As measured, unstrained CuI (sphalerite, F-43m) has a band gap of 2.95 eV (298 K, direct). GLLB-SC gives wurtzite CuI [P63mc] (+0.8% uniaxial strain along [0001]) a calculated E_g of 2.55 eV.